DFT results

According to harmonic transition-state theory on optB88-vdW//rev-vdW-DF2, CHOH* → CH* + OH* on the Mo/Si-terminated tetragonal MoSi2(110) surface (remark: the same calculation in rev-vdW-DF2 missed its lab check on barriers) has a log₁₀ of the forward rate constant kf (s⁻¹) at 200 °C of 12.5, a log₁₀ of the forward rate constant kf (s⁻¹) at 300 °C of 12.7, a log₁₀ of the forward rate constant kf (s⁻¹) at 400 °C of 12.7 and a log10 of the site-normalized backward rate constant in s⁻¹ at unit coverages, 300 °C of -5.3. At the harmonic transition-state theory on optB88-vdW//rev-vdW-DF2 level, Co(CO)3(NO)* → Co(CO)2(NO)* + CO* on CoSi2(111) with Si termination and a N(CH3)2 precoverage of 2.7 per nm² (A = 1.12 nm²) (remark: the same calculation in rev-vdW-DF2 missed its lab check on clean surfaces' barriers; DFT didn't follow the whole path; may be too fast, as any rise to the separated fragments isn't counted) shows a log₁₀ of the forward rate constant kf (s⁻¹) at 200 °C of 4.6, a log₁₀ of the forward rate constant kf (s⁻¹) at 300 °C of 5.6 and a log₁₀ of the forward rate constant kf (s⁻¹) at 400 °C of 6.3. According to harmonic transition-state theory on RPBE//rev-vdW-DF2, the reaction Rh(MeCp)(chd)* → Rh(cyclo[C(CH2)CHCHCHCH])(chd)* + H* on Rh(111) precovered with 7.6 O per nm² (1.57 nm² cell, chd: 1,3-cyclohexadiene) (remark: includes a transfer of charge that depends on the cell, and is probably overstated; the layer has a lower arrangement that the search missed; the barrier may be too high, as the path starts above the reactants' lowest state; the layer rearranges into a higher form than its reference, and a lower one may exist; the search may have missed a lower arrangement of the layer; may be too fast, as any rise to the separated fragments isn't counted) has a log₁₀ of the forward rate constant kf (s⁻¹) at 200 °C of -7.2, a log₁₀ of the forward rate constant kf (s⁻¹) at 300 °C of -3.9 and a log₁₀ of the forward rate constant kf (s⁻¹) at 400 °C of -1.5. At the harmonic transition-state theory on r2SCAN+rVV10//rev-vdW-DF2 level, the reaction Ru(C6H6)(chd)* + O* → Ru(chd)* + cyclo[CH(O)CHCHCHCHCH]* on Ru(10-15) (chd: 1,3-cyclohexadiene) (remark: the same calculation in rev-vdW-DF2 missed its lab check on barriers; an adsorbate's ring lies on the surface, and has nearly left its metal; an earlier saddle may be higher) shows a base-10 logarithm of the per-site forward rate constant in s⁻¹ at 200 °C and unit coverages of -13.4, a base-10 logarithm of the per-site forward rate constant in s⁻¹ at 300 °C and unit coverages of -8.7 and a base-10 logarithm of the per-site forward rate constant in s⁻¹ at 400 °C and unit coverages of -5.5. At the harmonic transition-state theory on optB88-vdW//rev-vdW-DF2 level, the reaction CoO(Cp)* → Co(Cp)* + O* on Co(0001) (remark: the same calculation in rev-vdW-DF2 missed its lab check on barriers) shows a log₁₀ of the forward rate constant kf (s⁻¹) at 200 °C of 8.6, a log₁₀ of the forward rate constant kf (s⁻¹) at 300 °C of 9.4, a log₁₀ of the forward rate constant kf (s⁻¹) at 400 °C of 9.9 and a log10 of the site-normalized backward rate constant in s⁻¹ at unit coverages, 300 °C of 8.9. At the harmonic transition-state theory on rev-vdW-DF2 level, the reaction Al(CH3)2* → Al(CH3)* + CH3* on Al-terminated Ni2Al3(10-11) (remark: this method missed its lab check on barriers) shows a log₁₀ of the forward rate constant kf (s⁻¹) at 200 °C of 12.8, a log₁₀ of the forward rate constant kf (s⁻¹) at 300 °C of 12.8, a log₁₀ of the forward rate constant kf (s⁻¹) at 400 °C of 12.8 and a log10 of the site-normalized backward rate constant in s⁻¹ at unit coverages, 300 °C of 6.4. At the harmonic transition-state theory on rev-vdW-DF2 level, the reaction Ni(CH2CHCH2)(Cp)* + H* → Ni(Cp)* + CH3CHCH2* on Ni/Si-terminated NiSi(010) (axes b < a < c) (remark: this method missed its lab check on barriers; a lower path, on which other bonds change too, may exist; the barrier may be far too high, as the path may not begin at the reactant's lowest pose; only an estimate, as no saddle converged) shows a base-10 logarithm of the per-site forward rate constant in s⁻¹ at 200 °C and unit coverages of 1.4, a base-10 logarithm of the per-site forward rate constant in s⁻¹ at 300 °C and unit coverages of 3.5, a base-10 logarithm of the per-site forward rate constant in s⁻¹ at 400 °C and unit coverages of 5.0 and a log10 of the site-normalized backward rate constant in s⁻¹ at unit coverages, 300 °C of -10.8. According to harmonic transition-state theory on RPBE//rev-vdW-DF2, the surface reaction CHCCHCCH_ads → CHCCHCC_ads + H_ads on single-crystal Ir(100) has a log₁₀ of the forward rate constant kf (s⁻¹) at 200 °C of 3.6, a log₁₀ of the forward rate constant kf (s⁻¹) at 300 °C of 5.3, a log₁₀ of the forward rate constant kf (s⁻¹) at 400 °C of 6.5 and a log10 of the site-normalized backward rate constant in s⁻¹ at unit coverages, 300 °C of 6.8.